DFT results

r2SCAN+rVV10 run on ferroelectric Pca2_1 ZrO2(001) film sandwiched between W(110) electrodes under short-circuit conditions, 8 cation planes thick, bcc W strained to fit the film, abrupt single-domain model, polarization counted from cubic fluorite, with 1/2 F added for each outermost cation at its top interface, polarized toward the top interface, planes counted from the interface that the polarization points away from (remark: not checked against measurements) finished: out-of-plane polar cation-anion offset in cation plane 2 = 0.27 Å, out-of-plane polar cation-anion offset in cation plane 3 = 0.29 Å, out-of-plane polar cation-anion offset in cation plane 4 = 0.30 Å, out-of-plane polar cation-anion offset in cation plane 5 = 0.30 Å, out-of-plane polar cation-anion offset in cation plane 6 = 0.30 Å, out-of-plane polar cation-anion offset in cation plane 7 = 0.30 Å
r2SCAN+rVV10 run on a shorted capacitor of polar (Pca21) Hf0.5Zr0.5O2 (001) between W(110) electrodes, 8 cation planes thick, ordered alloy, bcc W strained to fit the film, abrupt single-domain model, polarization counted from cubic fluorite, polarized from bottom to top, with one added O atom in the bottom electrode, one per 79 Å², neutral cell, planes counted from the interface that the polarization points away from (remark: not checked against measurements; the added atom left the layer that it was put in) finished: out-of-plane polar cation-anion offset in cation plane 2 = 0.29 Å, out-of-plane polar cation-anion offset in cation plane 3 = 0.31 Å, out-of-plane polar cation-anion offset in cation plane 4 = 0.31 Å, out-of-plane polar cation-anion offset in cation plane 5 = 0.31 Å, out-of-plane polar cation-anion offset in cation plane 6 = 0.32 Å, out-of-plane polar cation-anion offset in cation plane 7 = 0.32 Å
r2SCAN+rVV10 run on shorted FeCAP made of (001)-oriented Pca21 Hf0.5Zr0.5O2 and (100)-oriented, oxygen-terminated RuO2 electrodes, 8 cation planes thick, ordered alloy, rutile RuO2 strained to fit the film, abrupt single-domain model, polarization counted from cubic fluorite, polarized from bottom to top, with one O moved from the film's outermost layer into the electrode at the top interface, one per 79 Å², neutral cell, planes counted from the interface that the polarization points away from (remark: not checked against measurements; the film became distorted at an interface) finished: out-of-plane polar cation-anion offset in cation plane 2 = 0.05 Å, out-of-plane polar cation-anion offset in cation plane 4 = 0.15 Å, out-of-plane polar cation-anion offset in cation plane 5 = 0.16 Å, out-of-plane polar cation-anion offset in cation plane 6 = 0.15 Å, out-of-plane polar cation-anion offset in cation plane 7 = 0.15 Å
r2SCAN+rVV10 run on shorted FeCAP made of (001)-oriented Pca21 Hf0.5Zr0.5O2 and (111)-oriented, titanium-terminated TiC electrodes, 8 cation planes thick, ordered alloy, rock-salt TiC strained to fit the film, abrupt single-domain model, polarization counted from cubic fluorite, polarized from bottom to top, with one O moved from the film's outermost layer into the electrode at the top interface, one per 79 Å², neutral cell, planes counted from the interface that the polarization points away from (remark: not checked against measurements; an electrode reconstructed; the defect may be spread over several sites; the film became distorted at an interface) finished: out-of-plane polar cation-anion offset in cation plane 2 = 0.27 Å, out-of-plane polar cation-anion offset in cation plane 3 = 0.27 Å, out-of-plane polar cation-anion offset in cation plane 4 = 0.28 Å, out-of-plane polar cation-anion offset in cation plane 5 = 0.27 Å, out-of-plane polar cation-anion offset in cation plane 6 = 0.27 Å, out-of-plane polar cation-anion offset in cation plane 7 = 0.22 Å
r2SCAN+rVV10 run on a shorted capacitor of polar (Pca21) Hf0.5Zr0.5O2 (001) between Ti-ended TiN(111) electrodes, 8 cation planes thick, ordered alloy, rock-salt TiN strained to fit the film, abrupt single-domain model, polarization counted from cubic fluorite, polarized from bottom to top, with one O moved from the film's outermost layer into the electrode at the top interface, one per 79 Å², neutral cell, planes counted from the interface that the polarization points away from (remark: not checked against measurements; an electrode reconstructed; the defect may be spread over several sites; the film became distorted at an interface) finished: out-of-plane polar cation-anion offset in cation plane 2 = 0.27 Å, out-of-plane polar cation-anion offset in cation plane 3 = 0.27 Å, out-of-plane polar cation-anion offset in cation plane 4 = 0.28 Å, out-of-plane polar cation-anion offset in cation plane 5 = 0.28 Å, out-of-plane polar cation-anion offset in cation plane 6 = 0.27 Å, out-of-plane polar cation-anion offset in cation plane 7 = 0.18 Å
r2SCAN+rVV10 run on shorted FeCAP made of (001)-oriented Pca21 Hf0.5Zr0.5O2 and (0001)-oriented, titanium-terminated TiB2 electrodes, 8 cation planes thick, ordered alloy, AlB2-type TiB2 strained to fit the film, abrupt single-domain model, polarization counted from cubic fluorite, polarized from bottom to top, with one O moved from the film's outermost layer into the electrode at the top interface, one per 79 Å², neutral cell, planes counted from the interface that the polarization points away from (remark: not checked against measurements) finished: out-of-plane polar cation-anion offset in cation plane 2 = 0.25 Å, out-of-plane polar cation-anion offset in cation plane 3 = 0.26 Å, out-of-plane polar cation-anion offset in cation plane 4 = 0.27 Å, out-of-plane polar cation-anion offset in cation plane 5 = 0.26 Å, out-of-plane polar cation-anion offset in cation plane 6 = 0.26 Å, out-of-plane polar cation-anion offset in cation plane 7 = 0.14 Å